hydroxylated m-ZrO₂(001) with 7.5 bridging OH per nm², reaction O-Ta(NMe2)4* + H2O → O-Ta(NMe2)3(OH)* + HNMe2 (co-reactant's ligand exchange; following O-H* + Ta(NMe2)5 → O-Ta(NMe2)4* + HNMe2; the grafted Ta is bonded to two O of the surface), simulation box cross-sectional area: 1.07 nm2
functional: HSE06-D3(BJ)//r2SCAN+rVV10
remark: the saddle covers only a later part of the step
calculated energy gap of the thin slab including surface states at the reaction's saddle point: 3.69 eV

bare β-Ga2O3(010), etch step COF2(g) → COF (on 1 Ga and 1 O) + F (on 2 Ga), with the surface's Ga-O parted (COF2 breaking its C-F bond), 1.37 nm² cell
functional: HSE06-D3(BJ)//r2SCAN+rVV10
remark: the surface is metastable, as it has a lower form
calculated band gap of the thin slab before the reaction step, including surface states: 3.06 eV
energy of the highest occupied state of the initial slab, referenced to vacuum: -7.21 eV
LUMO level of the slab before the etch step (E_vac = 0): -4.16 eV
calculated electronic band gap of the product-adsorbed thin slab, with surface states included: 3.04 eV

bare GaP(110), etch step *GaF2 + F2(g) → *GaF2-F + F (on 1 P), where F is shared with Ga (F2 splitting its F-F bond; once the site has reacted with 2 F2), 1.25 nm² cell
functional: HSE06-D3(BJ)//r2SCAN+rVV10
remark: a surface atom is also pulled from its site; its k-points omit Γ, so the gap may be too wide
calculated electronic band gap of the product-adsorbed thin slab, with surface states included: 2.28 eV

hydroxylated α-Al₂O₃(0001) with 15.3 bridging OH per nm², reaction O-H* + Nb(OEt)5 → O-Nb(OEt)4* + EtOH (first ligand exchange), simulation box cross-sectional area: 1.37 nm2
functional: HSE06-D3(BJ)//r2SCAN+rVV10
calculated thin-slab band gap including surface states before the reaction: 5.60 eV
energy of the slab's highest occupied state with respect to vacuum prior to reaction: -6.36 eV
vacuum-aligned lowest empty level of the slab before the surface reaction: -0.76 eV
calculated energy gap of the thin slab including surface states at the reaction's saddle point: 4.83 eV
calculated gap between the highest occupied and lowest unoccupied levels of the reacted thin slab (surface states included, any gaseous product removed): 4.74 eV
energy of the slab's highest occupied state with respect to vacuum after reaction and desorption of any gaseous byproduct: -5.84 eV

H-terminated Si(110), neutral Ga atom on Si's site, simulation box cross-sectional area: 1.25 nm2
functional: HSE06-D3(BJ)//r2SCAN+rVV10
remark: its electronic state is in doubt; its k-points omit Γ, so the gap may be too wide
calculated gap of the thin slab with its surface states (with Ga in the third atomic layer): 0.12 eV
highest occupied level of the slab (with Ga in the third atomic layer, relative to vacuum): -5.29 eV
lowest unoccupied level of the slab (with Ga in the third atomic layer, relative to vacuum): -5.17 eV
calculated gap of the thin slab with its surface states (with Ga in the fourth atomic layer): 0.12 eV
highest occupied level of the slab (with Ga in the fourth atomic layer, relative to vacuum): -5.20 eV
lowest unoccupied level of the slab (with Ga in the fourth atomic layer, relative to vacuum): -5.08 eV

(101̄0)-oriented AlN with one Al–OH bond per surface Al and one N–H bond per surface N, etch step *Al + *NH2 + HF(g) → *Al-F + NH3(g) (HF turning NH2 into NH3; once the site has reacted with 1 HF), simulation box with 0.93 nm² in-plane area
functional: HSE06-D3(BJ)//r2SCAN+rVV10
remark: the surface is metastable, as it has a lower form
calculated band gap of the thin slab before the reaction step, including surface states: 5.88 eV
energy of the highest occupied state of the initial slab, referenced to vacuum: -7.78 eV
LUMO level of the slab before the etch step (E_vac = 0): -1.90 eV
calculated electronic band gap of the thin slab model at the end of the step, including surface states, with any evolved gas removed: 5.88 eV
slab HOMO energy vs. vacuum after reaction, with any gas-phase product removed: -8.00 eV
vacuum-aligned lowest unoccupied level of the product slab, free of gaseous products: -2.12 eV

β-Si₃N₄(0001) with respective NH₂ and NH surface densities of 6.0 and 6.0 nm⁻², reaction N-H* + SiBr4 → N-SiBr3* + HBr (first ligand exchange), simulation box cross-sectional area: 1.50 nm2
functional: r2SCAN+rVV10
calculated thin-slab band gap including surface states before the reaction: 3.70 eV
calculated gap between the highest occupied and lowest unoccupied levels of the reacted thin slab (surface states included, any gaseous product removed): 3.25 eV

clean Si(001)-2×1, strained by +1.5% in its plane, neutral As atom on Si's site, simulation box cross-sectional area: 2.44 nm2
functional: HSE06-D3(BJ)//r2SCAN+rVV10
remark: a carrier lies partly on the slab's underside; its electronic state is in doubt; its k-points omit Γ, so the gap may be too wide; the reference's carrier lies at the surface, so it depends on that one's depth
calculated gap of the thin slab with its surface states with As in the second atomic layer: 0.35 eV
slab HOMO level with As in the first subsurface atomic layer, relative to vacuum: -5.01 eV
LUS of the slab with As in the second atomic layer vs. E_vac: -4.66 eV
calculated gap of the thin slab with its surface states (with As in the third atomic layer (between the dimer rows)): 0.13 eV
highest occupied level of the slab (with As in the third atomic layer (between the dimer rows), relative to vacuum): -4.86 eV
lowest unoccupied level of the slab (with As in the third atomic layer (between the dimer rows), relative to vacuum): -4.73 eV

clean InAs(110) surface, etch step Br2(g) → Br (on 1 As) + Br (on 1 In) (Br2 breaking its Br-Br bond), simulation box with 1.57 nm² in-plane area
functional: HSE06-D3(BJ)//r2SCAN+rVV10
remark: its k-points omit Γ, so the gap may be too wide
calculated band gap of the thin slab before the reaction step, including surface states: 1.99 eV
energy of the highest occupied state of the initial slab, referenced to vacuum: -5.54 eV
LUMO level of the slab before the etch step (E_vac = 0): -3.55 eV
calculated electronic band gap of the product-adsorbed thin slab, with surface states included: 1.96 eV

clean (0001) face of AlN in the (2×2) aluminum-adatom phase, neutral Y atom on Al's site, simulation box cross-sectional area: 1.00 nm2
functional: HSE06-D3(BJ)//r2SCAN+rVV10
remark: includes a rearrangement of the surface; its k-points omit Γ, so the gap may be too wide
calculated gap of the thin slab with its surface states (with Y in an adatom's place): 1.63 eV
highest occupied level of the slab (with Y in an adatom's place, relative to vacuum): -3.49 eV
lowest unoccupied level of the slab (with Y in an adatom's place, relative to vacuum): -1.86 eV
calculated gap of the thin slab with its surface states (with Y in the top atomic layer (a site that bears an adatom)): 1.45 eV
highest occupied level of the slab (with Y in the top atomic layer (a site that bears an adatom), relative to vacuum): -4.26 eV
lowest unoccupied level of the slab (with Y in the top atomic layer (a site that bears an adatom), relative to vacuum): -2.81 eV

(101) surface of α-cristobalite SiO₂ with 4.9 Q³ silanols per nm², reaction B-O-H* + Ti(OMe)4 → B-O-Ti(OMe)3* + MeOH (next cycle's ligand exchange; following O-H* + BCl3 → O-BCl2* + HCl and then O-BCl2* + H2O → O-BCl(OH)* + HCl and then O-BCl(OH)* + H2O → O-B(OH)2* + HCl; the grafted B is bonded to one O of the surface), simulation box cross-sectional area: 1.63 nm2
functional: r2SCAN+rVV10
calculated thin-slab band gap including surface states before the reaction: 6.63 eV
calculated energy gap of the thin slab including surface states at the reaction's saddle point: 4.22 eV
calculated gap between the highest occupied and lowest unoccupied levels of the reacted thin slab (surface states included, any gaseous product removed): 4.41 eV

Si(100)-(2×1) with a monolayer of hydrogen (one H on every dimerized Si), reaction Si-H* + Sn(iPr)(NMe2)3 → Si-Sn(iPr)(NMe2)2* + HNMe2 (ligand exchange on a hydrogen-ended surface), simulation box cross-sectional area: 1.18 nm2
functional: HSE06-D3(BJ)//r2SCAN+rVV10
remark: its k-points omit Γ, so the gap may be too wide
calculated thin-slab band gap including surface states before the reaction: 2.12 eV
energy of the slab's highest occupied state with respect to vacuum prior to reaction: -5.50 eV
vacuum-aligned lowest empty level of the slab before the surface reaction: -3.38 eV
calculated energy gap of the thin slab including surface states at the reaction's saddle point: 2.05 eV
calculated gap between the highest occupied and lowest unoccupied levels of the reacted thin slab (surface states included, any gaseous product removed): 2.01 eV
energy of the slab's highest occupied state with respect to vacuum after reaction and desorption of any gaseous byproduct: -5.19 eV